| Compound | Space group | Functional | Remark | Incompressibility [GPa] |
|---|---|---|---|---|
| ordered MnSe0.5S0.25Te0.25 | I-42m | PET-OMat-S (machine-learned potential) | not the ground state | 42 |
| Zn4ScAlO7 | P6_3/mmc | MACE-MPA-0 (machine-learned potential) | - | 155 |
| Ta6V6PdPt3 | R3 | MACE-MPA-0 (machine-learned potential) | - | 230 |
| MnFe2In3 | P4/mmm | DFT-r2SCAN | not the ground state; doubtful: it relaxed to a cell whose proportions differ from the given one's by over 8% | 85 |